DFT results

GFN1-xTB (tight binding) gives a neutral Ge self-interstitial in Ge9C (Cm, no. 8) (supercell of 30 atoms) an electronic density of states near the Fermi level (within about 0.4 eV) of 0.183 states/eV per atom. optB88-vdW predicts that C11b Ti2Pd has an electronic density of states near the Fermi level (within about 0.4 eV) of 0.806 states/eV per atom. DFT-PBEsol gives a neutral vacant Ge site in Ni3GeSi2 (P2_1/m, no. 11) (supercell of 24 atoms) an electronic density of states near the Fermi level (within about 0.4 eV) of 0.274 states/eV per atom. vdW-DF-cx gives neutral antisite Ga on the Al sublattice (13-fold site) in RuGa2Al6 (P31m, no. 157) (supercell of 27 atoms) an electronic density of states near the Fermi level (within about 0.4 eV) of 0.284 states/eV per atom. DFT-HSE06 predicts that a neutral Ag self-interstitial in Au5AgSi (P4/mmm, no. 123) (supercell of 28 atoms) has an electronic density of states near the Fermi level (within about 0.4 eV) of 0.249 states/eV per atom. DFT-r2SCAN predicts that CuMn4GaSe8 (I-4m2, no. 119) has an electronic density of states near the Fermi level (within about 0.4 eV) of 0.359 states/eV per atom, a spin polarization near the Fermi level of 93.56 % and a largest atomic spin magnetic moment of 4.085 μ_B. HISS predicts that Zr3TaS8 (R-3m, no. 166) has an electronic density of states near the Fermi level (within about 0.4 eV) of 0.274 states/eV per atom. DFT-PBEsol predicts that a neutral Nb self-interstitial in Ti2TaNbC2 (P3m1, no. 156) (supercell of 48 atoms) has an electronic density of states near the Fermi level (within about 0.4 eV) of 0.663 states/eV per atom. HSE12s gives diiron silicide (P-3m1, no. 164) an electronic density of states near the Fermi level (within about 0.4 eV) of 0.315 states/eV per atom, a spin polarization near the Fermi level of -42.55 % and a largest atomic spin magnetic moment of 3.140 μ_B. DFT-r2SCAN predicts that neutral antisite Ni on the S sublattice (4-fold site) in Ni4AuS8 (F-43m, no. 216) (supercell of 26 atoms) has an electronic density of states near the Fermi level (within about 0.4 eV) of 0.488 states/eV per atom. r²SCAN+D3(BJ) gives a substitutional Au impurity at the Zn site in BaZnSn2 (C2/c, no. 15) (1 out of 8) an electronic density of states near the Fermi level (within about 0.4 eV) of 0.286 states/eV per atom. AM05 gives D019 Ni3In an electronic density of states near the Fermi level (within about 0.4 eV) of 1.193 states/eV per atom, a spin polarization near the Fermi level of -20.71 % and a largest atomic spin magnetic moment of 0.185 μ_B. HSE12s predicts that a substitutional Cd impurity at the Al site in HfGaAl2 (I4/mmm, no. 139) (1 out of 18) has an electronic density of states near the Fermi level (within about 0.4 eV) of 0.273 states/eV per atom. DFT-PBEsol predicts that Mo substituting for Ti (6-fold site) in Ti2Ni (Fd-3m) (1 in 16) has an electronic density of states near the Fermi level (within about 0.4 eV) of 1.427 states/eV per atom. DFT-PBEsol gives In3Te2S2 (P-1, no. 2) an electronic density of states near the Fermi level (within about 0.4 eV) of 0.258 states/eV per atom. optB86b-vdW predicts that a substitutional Sn impurity at the Bi site (site 2 of 2) in IrBi2O6 (Pc, no. 7) (25% Sn doping) has an electronic density of states near the Fermi level (within about 0.4 eV) of 0.429 states/eV per atom. HSE12s gives Zr2VGe6 (C222, no. 21) an electronic density of states near the Fermi level (within about 0.4 eV) of 0.311 states/eV per atom. r²SCAN+D3(BJ)-ATM predicts that a neutral vacant In site in AgIn2Ga9 (P4/mmm, no. 123) (supercell of 24 atoms) has an electronic density of states near the Fermi level (within about 0.4 eV) of 0.377 states/eV per atom. DFT-PBEsol gives Sn substituting for Sb in La2YSb2 (P4/mbm) (1 in 16) an electronic density of states near the Fermi level (within about 0.4 eV) of 0.896 states/eV per atom. DFT-PBEsol predicts that MgTi2O4 (I41/amd) has an electronic density of states near the Fermi level (within about 0.4 eV) of 0.571 states/eV per atom and a largest atomic spin magnetic moment of 0.000 μ_B. DFT-r2SCAN predicts that a neutral vacant Ti site (next to 10 Ge) in Ti4GaGe7 (C2, no. 5) (supercell of 48 atoms) has an electronic density of states near the Fermi level (within about 0.4 eV) of 0.327 states/eV per atom. DFT-PBEsol gives a substitutional Zn impurity at the Fe site in CuAl2-type iron digermanide (1 out of 8) an electronic density of states near the Fermi level (within about 0.4 eV) of 0.555 states/eV per atom, a spin polarization near the Fermi level of -10.61 %, a total magnetic moment per cell of 4.301 μ_B and a largest atomic spin magnetic moment of 1.460 μ_B. WC predicts that Cu4SnSb (F-43m, no. 216) has an electronic density of states near the Fermi level (within about 0.4 eV) of 0.322 states/eV per atom. DFT (LDA) predicts that Ti2Rh (I4/mmm, no. 139) has an electronic density of states near the Fermi level (within about 0.4 eV) of 0.609 states/eV per atom.